## MgCdZn2O4 [Pmm2]
DFT-PBEsol results
Debye temperature Θ_D from the average sound velocity: 357.3 K

## Br4OTlW [C2/m, monoclinic], (100) plane strained biaxially by +1.6%, remaining dimensions unchanged
rVV10 results
remark: doubtful: two programs disagree under rVV10
energy relative to the unstrained structure: 6.080 meV/atom

## Ba2CaMg6Sb6 [P-31m, trigonal]
DFT-r2SCAN results
ΔH_f: -0.92 eV per atom

## As3Cl2ISr6 [C2/m, monoclinic]
DFT-r2SCAN results
static k value: 14.0

## F6SrZn2 [P-31m, trigonal], uniaxial [1-100] strain of +1%
DFT-PBEsol results
static k value: 7.9

## O4SnZr [P2_12_12_1, orthorhombic]
DFT-HSE06 results
calculated E_g: 4.33 eV

## ordered In0.8Ga0.2As [Imm2, orthorhombic]
DFT-r2SCAN results
ΔH_f: -0.40 eV per atom

## ordered Ba0.5Sr0.5ZnGe [P-3m1, trigonal]
AM05 results
ΔH_f: -0.50 eV per atom

## GeNbTi [Pmmn, orthorhombic]
optB88-vdW results
density of states within about 0.2 eV of the Fermi energy: 0.697 states/eV per atom

## Au2Hf3 [I4/mmm, tetragonal]
WC results
remark: without LO-TO splitting
top zone-centre optical mode: 157 cm-1

## CaLaIr [P3m1]
DFT-HSE06 results
Debye temperature Θ_D from the average sound velocity: 138.4 K

## AlN4Sc2Y [P3m1, trigonal]
DFT-PBEsol results
remark: without LO-TO splitting
top zone-centre optical mode: 666 cm-1